Simulation summary

When H–O bond scission of OH* to H* + O* over Ir(111) is calculated with optB88-vdW//rev-vdW-DF2 (remark: the same calculation in rev-vdW-DF2 missed its lab check), the reaction barrier measured from the adsorbed reactant is 0.96 eV.
We ran rev-vdW-DF2 on the reaction CHC* → C2* + H* on Si-terminated ZrSi2(021) (axes c < a < b) (remark: this method missed its lab check) and found that its reaction barrier measured from the adsorbed reactant is 1.24 eV.
We ran r2SCAN+rVV10//rev-vdW-DF2 on SiH₂CH₃(ads) → CH₃(ads) + SiH₂(ads) on Ni(111) (remark: the same calculation in rev-vdW-DF2 missed its lab check) and found that its reaction barrier measured from the adsorbed reactant is 1.05 eV.
When the reaction Ru(tmm)(CO)3* → Ru(CO)3* + tmm* on Ru(0001) precovered with 7.5 NH per nm² (1.59 nm² cell, tmm: trimethylenemethane) is calculated with RPBE//rev-vdW-DF2 (remark: the barrier may be too high, as the path starts above the reactants' lowest state; DFT didn't follow the whole path; the reactant is unbound in this method, so this means little), the reaction barrier measured from the adsorbed reactant is 1.55 eV.
We ran rev-vdW-DF2 on the reaction Al(N(CH3)2)I2* → Al(N(CH3)2)I* + I* on Al-terminated θ-CuAl2(001) (remark: this method missed its lab check) and found that its reaction barrier measured from the adsorbed reactant is 0.10 eV and its transition-state energy referenced to the vapor-phase reactant is -2.31 eV.
We ran r2SCAN+rVV10//rev-vdW-DF2 on the bond scission of adsorbed NH₃ that gives NH₂* and H* on rhodium (111) (remark: the same calculation in rev-vdW-DF2 missed its lab check; the slab's lower magnetic state isn't used) and found that its reaction barrier measured from the adsorbed reactant is 1.38 eV and its transition-state energy referenced to the vapor-phase reactant is 0.12 eV.
When surface decomposition of SiClI₃* to SiClI₂* + I* on the Si termination of tetragonal-phase MoSi₂(112) is calculated with optB88-vdW//rev-vdW-DF2 (remark: the same calculation in rev-vdW-DF2 missed its lab check; an adsorbate has partly split; the saddle is mainly another motion than the bond's breaking; further bonds break past the saddle), the reaction barrier measured from the adsorbed reactant is 0.12 eV.
When the reaction CHCHCC* → C2H2* + C2* on Si-terminated CoSi2(111) is calculated with RPBE//rev-vdW-DF2, the reaction barrier measured from the adsorbed reactant is 1.09 eV.
When the dissociation of adsorbed CH₃CH(CH₃)NC(CH₂)NCH(CH₃)CH₃ into adsorbed CH₃CH(CH₃)NC(CH₂)NC(CH₃)CH₃ and H on the Ni/Si-terminated NiSi(111) surface is calculated with rev-vdW-DF2 (remark: this method missed its lab check; the barrier may be too low, as DFT didn't follow the whole path), the reaction barrier measured from the adsorbed reactant is 1.19 eV.
When the reaction Ta((CH3)3CN)(N(CH3)2)3* → Ta((CH3)3CN)(N(CH3)2)2* + N(CH3)2* on Al-terminated Al3Ta(110) is calculated with RPBE//rev-vdW-DF2 (remark: the reactant is unbound in this method, so this means little), the reaction barrier measured from the adsorbed reactant is 0.45 eV.
When the reaction Al(N(CH3)2)2(iPr-amd)* → Al(N(CH3)2)2* + iPr-amd* on Al/Co-terminated CoAl(110) (iPr-amd: N,N'-diisopropylacetamidinate) is calculated with rev-vdW-DF2 (remark: this method missed its lab check), the reaction barrier measured from the adsorbed reactant is 0.16 eV and the transition-state energy referenced to the vapor-phase reactant is -1.82 eV.
We ran rev-vdW-DF2 on the reaction HCO* → CO* + H* on Al-terminated RuAl(100) (remark: this method missed its lab check) and found that its reaction barrier measured from the adsorbed reactant is 0.72 eV.
When the reaction C2H5* → CH3CH* + H* on Mo(110) is calculated with rev-vdW-DF2 (remark: this method missed its lab check), the reaction barrier measured from the adsorbed reactant is 0.59 eV.
When surface decomposition of WCl₃* to WCl₂* + Cl* on the Si termination of tetragonal-phase WSi₂(112) is calculated with rev-vdW-DF2 (remark: this method missed its lab check), the reaction barrier measured from the adsorbed reactant is 0.01 eV.
We ran rev-vdW-DF2 on the reaction AlH2(Cp)* → AlH(Cp)* + H* on Al-terminated Al3Ti(110) (remark: this method missed its lab check) and found that its reaction barrier measured from the adsorbed reactant is 0.49 eV and its transition-state energy referenced to the vapor-phase reactant is -1.76 eV.
When the elementary step cyclo[C(CC)CCHCHCH]_ads → CCHCHCHCCC_ads at the Al/Ni-terminated NiAl(110) surface is calculated with r2SCAN+rVV10//rev-vdW-DF2 (remark: the same calculation in rev-vdW-DF2 missed its lab check), the reaction barrier measured from the adsorbed reactant is 1.51 eV.
When the reaction AlH(N(CH3)2)* → AlH* + N(CH3)2* on Al-terminated γ-TiAl(110) is calculated with rev-vdW-DF2 (remark: this method missed its lab check), the reaction barrier measured from the adsorbed reactant is 0.74 eV.
When the reaction Al(acac)(CH3)* → Al(acac)* + CH3* on Al/Ir-terminated IrAl(110) (acac: acetylacetonate) is calculated with optB88-vdW//rev-vdW-DF2 (remark: the same calculation in rev-vdW-DF2 missed its lab check), the reaction barrier measured from the adsorbed reactant is 0.95 eV.
When the reaction NH* → H* + N* on Co(0001) is calculated with r2SCAN+rVV10//rev-vdW-DF2 (remark: the same calculation in rev-vdW-DF2 missed its lab check), the reaction barrier measured from the adsorbed reactant is 1.50 eV.
We ran optB88-vdW//rev-vdW-DF2 on SiF₂I₂* ⟶ SiF₂I* + I* at the Si-terminated (011) facet of PtSi (lattice constants b < a < c) (remark: the same calculation in rev-vdW-DF2 missed its lab check; the barrier may be too low, as DFT didn't follow the whole path) and found that its reaction barrier measured from the adsorbed reactant is 0.26 eV and its transition-state energy referenced to the vapor-phase reactant is -0.35 eV.
We ran r2SCAN+rVV10//rev-vdW-DF2 on the elementary step SiH₂SiH₂_ad → 2 SiH₂_ad on Si-terminated NbSi₂(101̄2) (remark: the same calculation in rev-vdW-DF2 missed its lab check; an adsorbate has partly split) and found that its reaction barrier measured from the adsorbed reactant is 0.29 eV.
When dissociation of adsorbed SiBrN(CH₃)₂ into SiN(CH₃)₂* and Br* on Si-terminated Mo₃Si(110) is calculated with RPBE//rev-vdW-DF2 (remark: the top lies below the separated reactants or products), the reaction barrier measured from the adsorbed reactant is 0.23 eV.
We ran optB88-vdW//rev-vdW-DF2 on *Ta(NH₂)Cl₅ → *Ta(HCl)(NH)Cl₄ on ε-TaN(101̄1) (N-terminated) (remark: the same calculation in rev-vdW-DF2 missed its lab check; the barrier may be too low, as DFT didn't follow the whole path) and found that its reaction barrier measured from the adsorbed reactant is 1.85 eV.
When SiHI₂* dissociation to SiI₂* + H* over Si-terminated TiSi(210) (lattice constants b < c < a) is calculated with optB88-vdW//rev-vdW-DF2 (remark: the same calculation in rev-vdW-DF2 missed its lab check; a bond is so stretched that an adsorbate may be little more than its pieces; the barrier may be far too high, as the path may not begin at the reactant's lowest pose), the reaction barrier measured from the adsorbed reactant is 0.68 eV.